An O atom (bonded to 1 In and 3 Ga; 3.10 Å from the defect) at an O vacancy (charge 0; the missing O was bonded to 3 In and 1 Zn; nearest metals In at 1.4 Å, In at 2.0 Å, In at 2.7 Å, Zn at 2.7 Å and Ga at 3.1 Å) in a-InGaZnO₄ obtained at a quenching rate of 3 K ps⁻¹ was studied in r2SCAN meta-GGA (remark: not checked against measurements; a learned potential made the glass; it may ionize in a larger cell; with the core hole its sign may differ), where its initial-state O 1s binding-energy shift (relative to its element's mean in the defect-free film) equals 0.30 eV and its initial-state O 1s binding-energy shift (relative to the same atom without the defect) equals 0.00 eV.